[LDA] rutile TiO2, (101) film strained 25% of the way to the lattice of MoO2, space group P21/c, the ideal rutile cell's axes, single domain at 0 K and fixed strain (remark: the same calculation in r2SCAN+rVV10 missed its lab check; undoped rutile TiO2 comes out much too soft): secant permittivity along the film normal between ±1 MV/cm = 275, out-of-plane polarization change ΔP_⊥ under an applied field of 1 MV/cm = 24.29 μC cm⁻², stored energy density U (E = 1 MV/cm, out of plane) = 10.27 J/cm³